First-principles data

Q: What does HSE06 on r2SCAN+rVV10 geometries give for In-doped wurtzite GaN with In on 16.7% of cation sites ((0001)-oriented film at 0% epitaxial strain, biaxial, one Ga$_{40}$In$_8$N$_{48}$ special quasirandom structure, uniform switching through the hexagonal layered (h-BN-type) phase) (remark: not checked against measurements)?
A: The ΔE$_{sw}$ (switching barrier) is 551.4 meV per formula unit.

Task: estimate the LDA result for wurtzite Al$_{0.75}$Sc$_{0.25}$N alloyed with Zn and Zr at 2.08% and 2.08% of the cation sites, respectively (stress-free, single Al$_{34}$Sc$_{12}$ZrZnN$_{48}$ special quasirandom structure, collective polarization reversal through the hexagonal-BN-like intermediate) (remark: not checked against measurements).
Answer: ΔE$_{sw}$ (switching barrier) 75.8 meV per formula unit, ΔE between final and initial polarization states, E$_{final}$ − E$_{initial}$, with dopants kept on their original sites 6.0 meV per formula unit and switched charge density along c divided by two (P$_s$) 114.9 μC/cm²

Q: What does LDA give for polar orthorhombic HfO$_2$ (space group 29) with cation-site Ca at 6.25% and compensating O vacancies on 3.12% of the O sublattice ((001)-oriented film at 0% epitaxial strain, biaxial, one Hf$_{30}$Ca$_2$O$_{62}$ special quasirandom structure, uniform switching through the t-phase) (remark: not checked against measurements; the tetragonal structure is distorted)?
A: The ΔE$_{sw}$ (switching barrier) is 56.6 meV per formula unit, the ΔE between final and initial polarization states, E$_{final}$ − E$_{initial}$, with dopants kept on their original sites is 38.9 meV per formula unit and the switched charge density along c divided by two (P$_s$) is 47.1 μC/cm².

Task: estimate the HSE06 on r2SCAN+rVV10 geometries result for wurtzite-structure Al$_{0.75}$Sc$_{0.25}$N with 6.25% cation-site occupancy by silicon and 2.08% charge-compensating metal-site vacancies ((0001) film, 0% biaxial strain, one Al$_{32}$Sc$_{12}$Si$_3$N$_{48}$ SQS, lowest-barrier unconstrained switching path found, 48 f.u.) (remark: not checked against measurements).
Answer: ΔE$_{sw}$ (switching barrier) 68.7 meV per formula unit

Task: estimate the r2SCAN result for polar orthorhombic (Pca21) ZrO2 with Zn on 3.12% of the cation sites and compensating vacancies on 1.56% of the O sites ((111) film at +2% biaxial strain, one quasi-random Zr31ZnO63 cell, lowest unconstrained path found for polarization reversal in 32 formula units) (remark: not checked against measurements).
Answer: ΔE$_{sw}$ (switching barrier) 10.3 meV per formula unit

Q: What does LDA give for Sc/H co-substituted polar orthorhombic Hf$_{0.5}$Zr$_{0.5}$O$_2$, Sc at 6.25% of the cation sublattice and H at 3.12% of the anion sublattice (fully relaxed, one Hf$_{15}$Zr$_{15}$Sc$_2$O$_{62}$H$_2$ SQS, lowest unconstrained polarization switching pathway found for 32 f.u.) (remark: not checked against measurements)?
A: The ΔE$_{sw}$ (switching barrier) is 48.3 meV per formula unit.

Q: What does r2SCAN+rVV10 give for polar orthorhombic (Pca21) Hf0.5Zr0.5O2 with Sr on 6.25% of the cation sites and compensating vacancies on 3.12% of the O sites ((111) film at -2% biaxial strain, one quasi-random Hf15Zr15Sr2O62 cell, uniform polarization reversal with the polar and spacer layers swapping roles) (remark: not checked against measurements)?
A: The ΔE$_{sw}$ (switching barrier) is 71.1 meV per formula unit, the ΔE between final and initial polarization states, E$_{final}$ − E$_{initial}$, with dopants kept on their original sites is 67.2 meV per formula unit, the switched charge density along c divided by two (P$_s$) is 47.0 μC/cm² and the spontaneous polarization P$_s$ perpendicular to the film plane is 28.0 μC/cm².

Q: What does r2SCAN give for Sc/H co-substituted polar orthorhombic HfO$_2$, Sc at 3.12% of the cation sublattice and H at 1.56% of the anion sublattice (at zero stress, one Hf$_{31}$ScO$_{63}$H SQS realization, spatially uniform switching, roles of polar and spacer layers exchanged) (remark: not checked against measurements; another path to the same state is lower)?
A: The ΔE$_{sw}$ (switching barrier) is 70.1 meV per formula unit.

Q: What does LDA give for polar orthorhombic ZrO$_2$ with Ce substituting for 12.5% of the cations ((111) film, 0% biaxial strain, one Zr$_{28}$Ce$_4$O$_{64}$ SQS, lowest-barrier unconstrained switching path found, 32 f.u.) (remark: not checked against measurements)?
A: The ΔE$_{sw}$ (switching barrier) is 13.2 meV per formula unit.

Task: estimate the PBEsol result for polar orthorhombic ZrO$_2$ with Ce substituting for 6.25% of the cations (ε = +3% (biaxial), (001) film, Zr$_{30}$Ce$_2$O$_{64}$ SQS supercell, uniform P reversal, oxygen moving across the cation planes via a Pbcm structure) (remark: not checked against measurements).
Answer: ΔE$_{sw}$ (switching barrier) 145.7 meV per formula unit, ΔE between final and initial polarization states, E$_{final}$ − E$_{initial}$, with dopants kept on their original sites -0.2 meV per formula unit and switched charge density along c divided by two (P$_s$) 74.1 μC/cm²

Q: What does PBEsol give for HfO$_2$ (polar orthorhombic, Pca2_1) with La on 6.25% of cation sites and O-site vacancies of which 1.56% of O sites are compensating and 1.56% uncompensated (at zero stress, one Hf$_{30}$La$_2$O$_{62}$ SQS realization, spatially uniform switching, roles of polar and spacer layers exchanged) (remark: not checked against measurements; an electronic state is unsure)?
A: The ΔE$_{sw}$ (switching barrier) is 74.6 meV per formula unit and the ΔE between final and initial polarization states, E$_{final}$ − E$_{initial}$, with dopants kept on their original sites is 26.5 meV per formula unit.

Task: estimate the r2SCAN+rVV10 result for polar orthorhombic HfO$_2$ (space group 29) with cation-site Li at 6.25% and compensating O vacancies on 4.69% of the O sublattice (stress-free, single Hf$_{30}$Li$_2$O$_{61}$ special quasirandom structure, collective polarization reversal through the nonpolar tetragonal intermediate) (remark: not checked against measurements; the tetragonal structure is distorted).
Answer: ΔE$_{sw}$ (switching barrier) 24.5 meV per formula unit, ΔE between final and initial polarization states, E$_{final}$ − E$_{initial}$, with dopants kept on their original sites 7.3 meV per formula unit and switched charge density along c divided by two (P$_s$) 40.1 μC/cm²

Task: estimate the LDA result for polar orthorhombic Hf$_{0.5}$Zr$_{0.5}$O$_2$ (space group 29) with cation-site Sr at 3.12% and compensating O vacancies on 1.56% of the O sublattice ((111)-oriented film at -2% epitaxial strain, biaxial, one Zr$_{16}$Hf$_{15}$SrO$_{63}$ special quasirandom structure, uniform switching through the t-phase) (remark: not checked against measurements; the tetragonal structure is distorted).
Answer: ΔE$_{sw}$ (switching barrier) 52.0 meV per formula unit, ΔE between final and initial polarization states, E$_{final}$ − E$_{initial}$, with dopants kept on their original sites 39.3 meV per formula unit and switched charge density along c divided by two (P$_s$) 54.4 μC/cm²

Q: What does r2SCAN+rVV10 give for wurtzite ZnO with Cd on 25% of the cation sites ((0001) film at -2% biaxial strain, one quasi-random Zn36Cd12O48 cell, uniform polarization reversal through the layered hexagonal structure) (remark: not checked against measurements)?
A: The ΔE$_{sw}$ (switching barrier) is 249.6 meV per formula unit, the ΔE between final and initial polarization states, E$_{final}$ − E$_{initial}$, with dopants kept on their original sites is 0.9 meV per formula unit and the switched charge density along c divided by two (P$_s$) is 88.5 μC/cm².

Q: What does r2SCAN give for wurtzite Al$_{0.67}$Sc$_{0.33}$N co-doped with 2.08% C and 2.08% O on the anion sublattice (stress-free, single Al$_{32}$Sc$_{16}$CN$_{46}$O special quasirandom structure, collective polarization reversal through the hexagonal-BN-like intermediate) (remark: not checked against measurements)?
A: The ΔE$_{sw}$ (switching barrier) is 92.2 meV per formula unit, the ΔE between final and initial polarization states, E$_{final}$ − E$_{initial}$, with dopants kept on their original sites is 9.8 meV per formula unit and the switched charge density along c divided by two (P$_s$) is 108.0 μC/cm².

Q: What does PBEsol give for polar orthorhombic HfO$_2$ (space group 29) with cation-site Sc at 6.25% and compensating O vacancies on 1.56% of the O sublattice ((111) film, +2% biaxial strain, one Hf$_{30}$Sc$_2$O$_{63}$ SQS, lowest-barrier unconstrained switching path found, 32 f.u.) (remark: not checked against measurements; the path passes a structure below both polar states)?
A: The ΔE$_{sw}$ (switching barrier) is 18.8 meV per formula unit.

Task: estimate the r2SCAN+rVV10 result for polar orthorhombic ZrO$_2$ (space group 29) with cation-site Y at 12.5% and compensating O vacancies on 3.12% of the O sublattice ((001) film, +2% biaxial strain, Zr$_{28}$Y$_4$O$_{62}$ SQS cell, homogeneous polarization switching with polar and spacer layers interchanged) (remark: not checked against measurements; a more distorted form of the stress-free polar phase is lower).
Answer: ΔE$_{sw}$ (switching barrier) 17.2 meV per formula unit, ΔE between final and initial polarization states, E$_{final}$ − E$_{initial}$, with dopants kept on their original sites 14.9 meV per formula unit and switched charge density along c divided by two (P$_s$) 37.8 μC/cm²

Q: What does LDA give for Mg-doped wurtzite BeO with Mg on 16.7% of cation sites (stress-free, single Be$_{40}$Mg$_8$O$_{48}$ special quasirandom structure, collective polarization reversal through the hexagonal-BN-like intermediate) (remark: not checked against measurements)?
A: The ΔE$_{sw}$ (switching barrier) is 271.5 meV per formula unit and the ΔE between final and initial polarization states, E$_{final}$ − E$_{initial}$, with dopants kept on their original sites is 0.2 meV per formula unit.

Q: What does HSE06 on r2SCAN+rVV10 geometries give for polar orthorhombic HfO$_2$ (space group 29) with cation-site Nd at 6.25% and compensating O vacancies on 1.56% of the O sublattice (ε = 0% (biaxial), (001) film, Hf$_{30}$Nd$_2$O$_{63}$ SQS supercell, uniform P reversal, oxygen moving across the cation planes via a Pbcm structure) (remark: not checked against measurements)?
A: The ΔE$_{sw}$ (switching barrier) is 182.8 meV per formula unit.

Q: What does r2SCAN give for wurtzite AlN alloyed with Mg and Zr at 8.33% and 8.33% of the cation sites, respectively ((0001)-oriented film at -1% epitaxial strain, biaxial, one Al$_{40}$Mg$_4$Zr$_4$N$_{48}$ special quasirandom structure, uniform switching through the hexagonal layered (h-BN-type) phase) (remark: not checked against measurements)?
A: The ΔE$_{sw}$ (switching barrier) is 399.5 meV per formula unit, the ΔE between final and initial polarization states, E$_{final}$ − E$_{initial}$, with dopants kept on their original sites is 4.7 meV per formula unit and the switched charge density along c divided by two (P$_s$) is 129.1 μC/cm².

Task: estimate the HSE06 on r2SCAN+rVV10 geometries result for polar orthorhombic Hf$_{0.5}$Zr$_{0.5}$O$_2$ (space group 29) with cation-site Ba at 6.25% and compensating O vacancies on 3.12% of the O sublattice ((111) film, +2% biaxial strain, one Hf$_{15}$Zr$_{15}$Ba$_2$O$_{62}$ SQS, lowest-barrier unconstrained switching path found, 32 f.u.) (remark: not checked against measurements; the polar phase is strongly distorted; may be too low).
Answer: ΔE$_{sw}$ (switching barrier) 42.2 meV per formula unit

Q: What does r2SCAN give for polar orthorhombic Hf$_{0.75}$Zr$_{0.25}$O$_2$ with Si substituting for 6.25% of the cations (at zero stress, one Hf$_{23}$Zr$_7$Si$_2$O$_{64}$ SQS realization, spatially uniform switching, roles of polar and spacer layers exchanged) (remark: not checked against measurements)?
A: The ΔE$_{sw}$ (switching barrier) is 22.3 meV per formula unit, the ΔE between final and initial polarization states, E$_{final}$ − E$_{initial}$, with dopants kept on their original sites is -5.8 meV per formula unit and the switched charge density along c divided by two (P$_s$) is 37.8 μC/cm².

Task: estimate the r2SCAN result for Gd-doped wurtzite GaN with Gd on 33.3% of cation sites ((0001)-oriented film at +1% epitaxial strain, biaxial, one Ga$_{32}$Gd$_{16}$N$_{48}$ special quasirandom structure, uniform switching through the hexagonal layered (h-BN-type) phase) (remark: not checked against measurements).
Answer: ΔE$_{sw}$ (switching barrier) 311.0 meV per formula unit and ΔE between final and initial polarization states, E$_{final}$ − E$_{initial}$, with dopants kept on their original sites 0.5 meV per formula unit

Q: What does HSE06 on r2SCAN+rVV10 geometries give for wurtzite GaN alloyed with Zn and Ge at 8.33% and 8.33% of the cation sites, respectively (stress-free, single Ga$_{40}$Zn$_4$Ge$_4$N$_{48}$ special quasirandom structure, collective polarization reversal through the hexagonal-BN-like intermediate) (remark: not checked against measurements)?
A: The ΔE$_{sw}$ (switching barrier) is 456.6 meV per formula unit.